Simulation summary

We ran r2SCANh on LiGaTi2O6 [R3] and found that its static k value is 22.

We ran r2SCAN on InPt2Sc [Fm-3m, cubic] and found that its ρ_calc is 13.01 g/cm³, its atomisation energy per atom is 5.44 eV per atom and its electronic density of states at the Fermi level N(EF) is 0.429 per eV per atom.

We ran HSE06 on Mo4Nb2O17 [P-1, triclinic] and found that its computed electronic band gap is 2.9 eV.

When the (100) facet of In4MgN4O [Cmc21, orthorhombic] is calculated with r2SCAN+rVV10, the VBM depth below vacuum is 4.8 eV.

We ran r2SCAN on Hf2HgO16Ta2Zr3 [P1, triclinic] and found that its enthalpy of formation is -3.2 eV per atom.

We ran derived from AMSET without the carriers' screening of phonons (r2SCAN's bands fitted to HSE06's, with spin-orbit coupling), and from the phonons' Boltzmann equation (r2SCAN+rVV10) on Re2Te4W [P-1, triclinic] (temperature: 300) and found that its peak n-type ZT at 600 K with the lattice thermal conductivity scaled from 300 K is 0.56.

We ran AMSET without the carriers' screening of phonons (r2SCAN's bands fitted to HSE06's, with spin-orbit coupling) on SnTe [Pnma, orthorhombic] (temperature: 600, bands: hse06, carriers: electrons, doping: 19) and found that its inverse electron lifetime due to polar phonons in the impurity-free crystal at 600 K is 59.2 per ps and its n-type Seebeck coefficient S (10¹⁹ cm⁻³, 600 K, AMSET) is -282 μV/K.

When ScMgZn2 [Fm-3m] is calculated with r2SCAN, the V/N is 17 A^3/atom.

We ran r2SCAN+rVV10 on Cs2MgTe2 [Cmc21, orthorhombic] and found that its hydrostatic piezoelectric strain constant is 0.6 pC/N, its minimum principal piezoelectric strain coefficient for a field along the polar axis is -11.5 pC/N, its maximum shear piezoelectric coefficient is 23.8 pC/N and its highest piezoelectric coupling k² for thickness-shear vibration is 5.8 %.

We ran HSE06, on the structure from HSEsol, of the electrons alone, at long wavelengths on NO5Ta2Y [Pna21, orthorhombic] and found that its HSE06 refractive index is 2.233 and its birefringence Δn calculated with HSE06 is 0.073.

When Mo3N4 [Pnnm, orthorhombic] is calculated with PBEsol, the magnetic moment per atom is 0.0 μB per atom.

We ran AMSET without the carriers' screening of phonons (r2SCAN's bands fitted to HSE06's, with spin-orbit coupling) on Pb4Te2SeS [R-3m] (temperature: 300, bands: hse06, carriers: electrons, doping: 19) and found that its μe (AMSET, 300 K) is 676 cm² V⁻¹ s⁻¹, its AMSET electron mobility along the second-best axis at 300 K is 671 cm² V⁻¹ s⁻¹, its fraction of electron scattering due to polar phonons in the pure crystal at 300 K is 99 %, its inverse electron lifetime due to polar phonons in the impurity-free crystal at 300 K is 33.6 per ps, its AMSET carrier mobility at an n-type doping level of 10¹⁹ cm⁻³ and T = 300 K is 479 cm² V⁻¹ s⁻¹ and its electrical conductivity σ calculated with AMSET for 10¹⁹ cm⁻³ electron doping at 300 K is 768 S/cm.